- amorphous SiO2 with 4.1 OH per nm², reaction O-H* + Ru(EtCp)2 → O-Ru(EtCp)* + EtCpH (Ru(EtCp)2 = bis(ethylcyclopentadienyl)ruthenium) at a full inhibitor layer of HCOOH (bound by HCOOH + OH* → CHO2* + H2O; 4.1 per nm²), less one molecule per cell,, 1.45 nm² cell, gas at 10 Pa: transition-state theory on optB88-vdW//r2SCAN+rVV10 (remark: not checked against measurements; from a constrained structure, not a true saddle; one patch of a glass that a learned potential made; the slab has a lower form; with estimated vibrations) Arrhenius parameter E_a for the rate constant from the adsorbed state at 250 °C 2.70 eV, log10(k/s⁻¹) from the adsorbed state at 250 °C -14.9, log10 of the backward rate constant (s⁻¹) at 250 °C 5.9, log10 of the reactive sticking coefficient at 250 °C -24.3
- a-HfO2 with an OH site density of 6.7 sites/nm², reaction O-H* + Ru(EtCp)(dmpd) → O-Ru(EtCp)* + Hdmpd (Ru(EtCp)(dmpd) = (2,4-dimethylpentadienyl)(ethylcyclopentadienyl)ruthenium), 1.19 nm² surface unit cell, gas-phase pressure of 10 Pa: transition-state theory on r2SCAN+rVV10 (remark: this method missed its lab check on sticking probabilities; one patch of a glass that a learned potential made) Arrhenius parameter E_a for the rate constant from the adsorbed state at 250 °C 1.32 eV, base-10 logarithm of the Arrhenius A factor for reaction from the adsorbed precursor state in s⁻¹ at 250 °C 11.9, log10(k/s⁻¹) from the adsorbed state at 250 °C -0.8, log10 of the backward rate constant (s⁻¹) at 250 °C 7.0, log10 of the reactive sticking coefficient at 250 °C -6.2